DFT results

r2SCAN+rVV10 gives an isolated slab with 5 metal-atom layers built from bulk ferroelectric Pca21 HfO2 in the (111) orientation ([001] polar axis, 1×2 in-plane cell, 3 F⁻ per 90 Å² cell added to the positive side, each paired with one F replacing O on the negative side) (remark: not checked against measurements; includes the effect of the field from its faces' net charge) an excess stress per face along the cell's 7.11 Å edge (positive if tensile) of 5.19 N/m, an excess stress per face perpendicular to the cell's 7.11 Å edge (positive if tensile) of 3.57 N/m and a magnitude of the shear excess stress per face along the cell's 7.11 Å edge of 0.30 N/m.